MgPd2Cu, slab cut parallel to the (110) plane, ~11 Å thick; GGA-PBEsol; work function φ 4.38 eV
TiMo3 (P2_1/m), (0 1 0) surface, film thickness 6.6 Å; LDA; work function φ 4.48 eV
RuCo2Ni2 (C2/m), (100) surface, 7.2 Å film; HISS (remark: doubtful); work function φ 4.39 eV
Ru (R-3m), (0001) surface, film thickness 17.1 Å; HISS; work function φ 5.01 eV; vs observed: Ru (P63/mmc): work function 5.52 eV (single crystal, (0001) face, photoemission)
Ba2Al (C2/m), (1 1 0) surface, film thickness 8.8 Å; HSE (remark: doubtful: a label or description may not fit the structure that was computed); work function φ 2.26 eV
Pu (Fddd), (010) surface, 12.4 Å film; GGA-PBEsol; work function φ 3.27 eV
Cs2TcBr4I2 (I4/mmm), (101) surface, 12.4 Å film; HSE; work function φ 5.52 eV
Pd2AgCu3 (P4/mmm), (101) surface, 11.4 Å film; HSE; work function φ 4.45 eV
LiH2N, V_Li^{0} center in a sheet, 48 atoms/cell; LAK (remark: doubtful); work function φ 4.94 eV
Pd5AgSn3 (P6_3/mcm), (10-10) surface, film thickness 13.7 Å; HSE; work function φ 4.70 eV
Ca2Al3 (Fdd2), (100) surface, 5.1 Å film; GGA-PBEsol; work function φ 2.87 eV
YbAl2Si2 (P-3m1), (11-20) surface, film thickness 8.3 Å; GGA-PBEsol; work function φ 3.84 eV
Ba2In2Bi2P (C2/m), (010) surface, 6.5 Å film; r²SCAN; work function φ 3.70 eV
Mg3RhAg2, slab cut parallel to the (101) plane, ~9 Å thick, indexed on the ordered crystal's axes; r²SCAN; work function φ 3.77 eV
CaPdAs2 (Cmcm), (0 0 1) surface, film thickness 6.9 Å; optB88-vdW; work function φ 4.29 eV
PdGa3, slab cut parallel to the (100) plane, roughly 8 Å in thickness, outermost Ga sites occupied by Cd; SCAN+rVV10; work function φ 4.37 eV